{"compound": "TiN", "space_group": "Fm-3m", "system": "ordered alloy formed by replacing 1 out of every 8 Ti atoms with Cr, neutral Ti7CrN8 cell of symmetry Fm-3m, in tension along [100], other stresses relaxed", "method": "DFT (r2SCAN)", "remark": "the structure may change to another form before the highest stress; the magnetic moment jumps along the path", "volumetric strain at a tensile strain of 22.5% [%]": 15.3, "volumetric strain at a tensile strain of 25% [%]": 17.0}